Simulation summary

* hexagonal Ru4CuAl5 (P-6m2): GGA-PBEsol bulk resistivity at room temperature 11 uOhm cm
* orthorhombic CuPdAg4 (Pmmm): GGA-PBEsol Voigt–Reuss–Hill shear modulus 38.35 GPa, E_Hill 105.3 GPa, Poisson's ratio νH in the Hill approximation 0.373, polycrystalline longitudinal elastic wave velocity vl 4.184 km/s, S-wave velocity of the polycrystalline material 1.885 km/s, ΘD (elastic) 254.2 K